[HSE] hexagonal K6Na3AlSb4 in P6_3/mmc: calculated minimum direct band gap = 1.47 eV, calculated band gap including spin-orbit coupling = 1.36 eV, calculated smallest same-k valence-to-conduction gap with SOC = 1.38 eV
[r²SCAN] tetragonal Nb2Ru5AlSi2 in P4/mbm: average net Bader charge per Nb atom = 1.31 e, average net Bader charge per Ru atom = -1.29 e, average net Bader charge per Al atom = 1.95 e, average net Bader charge per Si atom = 0.94 e